- PZT 50/50 (Pb2ZrTiO6) (P4/mmm): r2SCAN meta-GGA formation energy -2.62 eV per atom